Computed values

| Crystal | System | Method | Remark | Hill bulk modulus [GPa] | Hill shear modulus [GPa] |
|---|---|---|---|---|---|
| O-deficient, La-doped monoclinic HfO$_{2}$ (P21/c), 18.8% of cation sites holding La and 4.69% of O sites empty for charge neutrality | zero pressure, one Hf$_{26}$La$_{6}$O$_{61}$ SQS | r2SCAN+rVV10 | not checked against measurements | 158 | 75 |